Calculated properties

compound  symmetry  case  functional  calculated E_LUMO − E_HOMO [eV]
rhombohedral Ge3Si3N8  R3  V_Si⁰, 28-site supercell  mBJ  1.750
Pb2SSe  P4/nmm  -  PBEsol  0.155
orthorhombic Na2SrCdSb2  Pmc21  V_Sb⁰ (next to 2 Cd, 6 Na and 1 Sr), 24-site supercell  r2SCAN  0.000
monoclinic In3GaN4  Pm  In_Ga⁰ (site 2 of 2), 32-site supercell  PBE  0.000